DFT results

Within DFT (r2SCAN), Na-site Pb (site 2 of 2) in InBiNa2Se4 (#10) (8.33% Pb) is found to have a calculated max. energy gap near EF of 0.830 eV and a calculated HOMO-LUMO energy gap ΔEHL of 0.000 eV.